At the DFT-PBEsol level, Si8Ge6SnC (Cm) shows a mass density of 4.032 g/cm³, an average nearest-neighbor distance ⟨d_NN⟩ of 2.275 Å, a unit-cell parameter a of 12.67 Å, a b lattice parameter of 7.718 Å, a unit-cell edge length c of 9.142 Å and an interaxial angle β in the conventional cell of 133.2 degrees.

Experimentally, SiC (P63mc) has a density of 3.2 g/cm³ (2H wurtzite, single crystal, X-ray density, X-ray diffraction). According to DFT-PBEsol, wurtzite SiC has a mass density of 3.214 g/cm³, an average nearest-neighbor distance ⟨d_NN⟩ of 1.884 Å and a mean separation ⟨d⟩ between carbon and its 4 closest neighbors of 1.888 Å.

According to DFT-PBEsol, ordered CaBr1.5Cl0.5 (Pm, monoclinic) has a mass density of 3.194 g/cm³, an average nearest-neighbor distance ⟨d_NN⟩ of 2.800 Å, a unit-cell parameter a of 6.436 Å, a b lattice parameter of 4.257 Å, a unit-cell edge length c of 6.747 Å and an interaxial angle β in the conventional cell of 92.04 degrees.

According to DFT-r2SCAN, ReMoWO9 (P3m1) has a mass density of 6.207 g/cm³, an average nearest-neighbor distance ⟨d_NN⟩ of 1.875 Å, a unit-cell parameter a of 5.360 Å, a unit-cell edge length c of 6.558 Å, a mean separation ⟨d⟩ between tungsten and its 6 closest neighbors of 1.906 Å and a mean separation ⟨d⟩ between molybdenum and its 6 closest neighbors of 1.903 Å.

At the DFT-PBEsol level, Cs4SnPbCl12 (P4/mmm, tetragonal) shows a mass density of 3.828 g/cm³, an average nearest-neighbor distance ⟨d_NN⟩ of 2.752 Å, a unit-cell parameter a of 7.328 Å, a unit-cell edge length c of 10.36 Å, a mean separation ⟨d⟩ between lead and its 6 closest neighbors of 2.537 Å and a mean separation ⟨d⟩ between tin and its 6 closest neighbors of 2.449 Å.

According to DFT-r2SCAN, Y7InO12 (Pm, monoclinic) has a mass density of 5.677 g/cm³, an average nearest-neighbor distance ⟨d_NN⟩ of 2.230 Å, a unit-cell parameter a of 9.128 Å, a b lattice parameter of 3.379 Å, a unit-cell edge length c of 9.225 Å and an interaxial angle β in the conventional cell of 107.2 degrees.

At the rev-vdW-DF2 level, WMo3Te2S6 (Pm, monoclinic) shows a mass density of 6.403 g/cm³, an average nearest-neighbor distance ⟨d_NN⟩ of 2.461 Å, a unit-cell parameter a of 5.603 Å, a b lattice parameter of 3.261 Å, a unit-cell edge length c of 13.05 Å and an interaxial angle β in the conventional cell of 90.09 degrees.

According to DFT-PBE, CoIr (P4/mmm) has a mass density of 16.53 g/cm³, an average nearest-neighbor distance ⟨d_NN⟩ of 2.596 Å, a mean separation ⟨d⟩ between iridium and its 12 closest neighbors of 2.614 Å and a mean separation ⟨d⟩ between cobalt and its 12 closest neighbors of 2.614 Å.

At the DFT-PBEsol level, LiGaSeS (Cm) shows a mass density of 3.629 g/cm³, an average nearest-neighbor distance ⟨d_NN⟩ of 2.305 Å, a unit-cell parameter a of 13.28 Å, a b lattice parameter of 3.896 Å, a unit-cell edge length c of 6.740 Å and an interaxial angle β in the conventional cell of 99.92 degrees.

According to PBE+D3(BJ), Bi2Se2S (P2/m) has a mass density of 7.374 g/cm³, an average nearest-neighbor distance ⟨d_NN⟩ of 2.827 Å, a unit-cell parameter a of 7.099 Å, a b lattice parameter of 4.103 Å, a unit-cell edge length c of 9.677 Å and an interaxial angle β in the conventional cell of 103.8 degrees.

According to DFT-PBEsol, Ta3NbN4O4 (Cm, monoclinic) has a mass density of 7.801 g/cm³, an average nearest-neighbor distance ⟨d_NN⟩ of 1.945 Å, a unit-cell parameter a of 13.04 Å, a b lattice parameter of 3.863 Å, a unit-cell edge length c of 6.702 Å and an interaxial angle β in the conventional cell of 107.6 degrees.

According to r2SCAN+D3(BJ), Tl3AlGa2Se5Te (Cm, monoclinic) has a mass density of 6.291 g/cm³, an average nearest-neighbor distance ⟨d_NN⟩ of 2.508 Å, a unit-cell parameter a of 20.29 Å, a b lattice parameter of 3.959 Å, a unit-cell edge length c of 9.570 Å and an interaxial angle β in the conventional cell of 116.6 degrees.